* TaS2, sheet, two layers, turned 180°, S over S: r²SCAN+D3(BJ) density of states within about 0.2 eV of the Fermi level 0.508 states/eV per atom, binding energy of the two layers 0.310 J/m²